Computed values

Task: estimate the r²SCAN result for the (10-10) surface of hexagonal Fe6Ge2P in P-62m (t_film = 16.4 Å).
Answer: work function 4.56 eV

Q: What does GGA-PBEsol give for orthorhombic Al2GeO5 in Cmcm?
A: The orientationally averaged effective hole mass (harmonic average) is 2.240 m₀, the G_H is 102.9 GPa, the Young's modulus (Voigt–Reuss–Hill average) is 264.2 GPa, the Poisson's ratio (Voigt–Reuss–Hill average) is 0.284 and the longitudinal sound speed in the polycrystalline material is 8.900 km/s.

Task: estimate the OFR2 result for monoclinic Sc3Sb2Te in C2/m.
Answer: theoretical bandgap 0.00 eV

Task: estimate the r²SCAN result for the (100) surface of orthorhombic TiMo3 in Cmmm (t_film = 9.4 Å).
Answer: γ_surf 3.18 J/m^2

Task: estimate the r2SCAN+SOC result for orthorhombic La3Pt3InGa2 in Amm2.
Answer: DOS near E_F (about ±0.4 eV) 0.610 states/eV per atom

Q: What does PET-OMat-S (machine-learned potential) give for the (010) surface of Rh2AsBi in P21/c (9.8 Å film)?
A: The γ_surf is 0.75 J/m^2.

Task: estimate the r2SCAN-L result for the neutral arsenic vacancy (VAs) (site 2 of 2) in hexagonal Y4As3Te in P6_3/mmc (48-atom supercell, elemental reference states) (remark: doubtful: it includes the strain energy of another functional's geometry).
Answer: formation enthalpy 4.32 eV

Task: estimate the r²SCAN result for a molybdenum dopant on a titanium site (MoTi) in orthorhombic YTiO3 (1-in-8 replacement).
Answer: net spin magnetic moment per cell 10 Bohr magnetons